Computed values

amorphous InGaZnO4 with a low mass density of 4.75 g cm⁻³, O atom (bonded to 1 In, 1 Ga and 1 Zn; 3.01 Å from the defect) at an O vacancy holding one H (charge +1; as H on metal; the missing O was bonded to 2 In and 1 Ga; nearest metals Ga at 1.9 Å, In at 2.1 Å, In at 2.5 Å, Ga at 3.3 Å and In at 3.7 Å) / LAK on r2SCAN geometries (remark: such values missed their lab check; a learned potential made the glass) / C_Q (e²qQ/h) of ¹⁷O 5.28 MHz